HSE06-D3(BJ)//r²SCAN+rVV10 gives the etch step (*O)Si(CH3)3 + HF(g) + NH3(g) → *OH + NH3(g) + SiF(CH3)3(g) (HF breaking the last Si-O back bond, with NH3 as the proton's relay) on hydroxylated α-cristobalite SiO2(101) (4.9 OH/nm², single silanols) (simulation box with 1.63 nm² in-plane area) (remark: other bonds change too; the saddle covers only a later part of the step) a calculated HOMO–LUMO gap of the thin slab at the transition state, including surface states of 4.96 eV.
HSE06-D3(BJ)//r²SCAN+rVV10 predicts that the reaction SiF4(g) → SiF3* + F* (dissociative adsorption) at the two atoms of one dimer (bare Si and bare Si) on otherwise Cl-covered Si(001)-2×1 (2.36 nm² cell) (remark: its k-points omit Γ, so the gap may be too wide) has a calculated pre-reaction bandgap of the thin slab with surface states included of 1.56 eV, an E_HOMO − E_vac of the slab before the reaction step of -6.31 eV, a pre-reaction slab LUMO (vs. vacuum) of -4.75 eV, a calculated HOMO–LUMO gap of the thin slab at the TS (including surface states) of 2.14 eV and a calculated thin-slab band gap including surface states with the products adsorbed of 2.29 eV.